Relaxed structures from a DFT study of Cl on Se's site in MgZnSe2 (P-4m2)

They can include metastable forms and reference structures, such as a clean host or a free molecule. Learned potentials proposed many of the starting structures, and made any amorphous part.

A periodic cell (ClMg12Se23Zn12, charge -3), relaxed in DD-RSH-CAM:
48
Lattice="-4.0806 -8.1612 -5.8158 4.0806 -8.1612 5.8158 -8.1612 4.0806 5.8158" pbc="T T T"
Mg -4.315 -7.807 -5.318
Zn -6.029 -6.72 -3.556
Zn -2.137 -10.323 -2.933
Se -6.138 -4.292 -1.732
Se -2.22 -8.324 -1.595
Se -2.202 -3.876 -1.568
Se -2.004 -12.279 -1.381
Se -6.212 -8.292 -1.415
Mg -8.141 -4.162 -0.183
Mg -0.121 -4.291 -0.138
Mg -4.211 -4.012 -0.113
Mg -4.141 -8.235 -0.021
Se -7.92 -2.153 1.335
Se -0.129 -9.977 1.371
Se -4.03 -6.098 1.394
Se 0.012 -2.139 1.377
Se -8.184 -6.111 1.494
Se -4.032 -2.042 1.519
Se -4.157 -10.228 1.565
Se 0.023 -6.078 1.7
Zn -6.068 -6.074 2.784
Zn -2.06 -10.296 2.925
Zn 1.826 -10.062 2.871
Zn -2.073 -6.164 2.949
Zn -1.945 -2.058 2.875
Zn -6.065 -2.024 2.944
Zn -6.189 -10.263 2.985
Zn 2.037 -6.16 3.066
Zn -8.999 -1.993 3.697
Se -6.091 -8.085 4.182
Se -2.079 -8.216 4.321
Se -6.065 -4.126 4.293
Se -2.058 -4.099 4.319
Se -6.116 0.051 4.328
Se 2.037 -8.166 4.404
Se -6.345 -12.204 4.486
Mg -8.271 -3.739 5.619
Mg -4.144 -8.218 5.83
Mg -8.047 -7.992 5.807
Mg -4.081 -4.123 5.843
Mg -0.027 -8.113 5.88
Mg -0.04 -4.097 5.862
Mg -4.127 -0.026 5.871
Cl -7.187 -9.796 6.97
Se -4.24 -6.156 7.331
Se -0.314 -6.08 7.354
Se -4.145 -2.084 7.373
Zn -2.26 -6.021 8.826

A periodic cell (ClMg12Se23Zn12, charge -2, net moment 1 μB), relaxed in DD-RSH-CAM with forces of up to 0.13 eV/Å left:
48
Lattice="-4.0806 -8.1612 -5.8158 4.0806 -8.1612 5.8158 -8.1612 4.0806 5.8158" pbc="T T T"
Se -6.144 -4.221 -1.736
Se -6.123 -8.068 -1.64
Se -2.032 -12.252 -1.467
Se -2.068 -8.252 -1.495
Se -2.099 -3.976 -1.453
Mg -8.139 -4.141 -0.157
Mg -4.155 -8.161 -0.068
Mg -8.083 -8.149 -0.051
Mg -4.218 -4.062 -0.075
Mg -0.035 -4.075 -0.029
Mg -0.134 -12.562 0.291
Mg -0.192 -15.919 0.369
Se -7.72 -2.119 1.326
Se -0.067 -10.254 1.453
Se -4.178 -10.19 1.492
Se -8.151 -6.115 1.482
Se -4.131 -6.115 1.466
Se -0.003 -6.11 1.52
Se -3.961 -2.028 1.463
Se 0.052 -1.958 1.452
Zn -1.91 -14.339 2.113
Zn -2.098 -10.244 2.878
Zn 1.903 -10.152 2.939
Zn -10.199 -6.166 2.903
Zn -6.14 -6.158 2.928
Zn -2.079 -6.111 2.863
Zn -1.945 -1.983 2.889
Zn -6.183 -10.212 2.962
Zn 2.019 -6.124 2.961
Zn -5.924 -2.026 2.953
Zn -9.216 -2.022 3.378
Se -2.111 -8.159 4.239
Se -6.078 -4.101 4.32
Se -2.066 -4.061 4.257
Se -6.105 0.024 4.336
Se -6.307 -12.208 4.421
Se -6.256 -8.164 4.362
Se 2.016 -8.14 4.353
Mg -4.14 -8.202 5.795
Mg -0.08 -8.114 5.799
Mg -8.183 -4.056 5.769
Mg -4.056 -4.113 5.842
Mg -0.046 -4.092 5.795
Cl -6.887 -10.096 7.242
Se -4.228 -6.161 7.326
Se -0.328 -6.092 7.289
Se -4.115 -2.035 7.304
Zn -2.237 -6.059 8.795
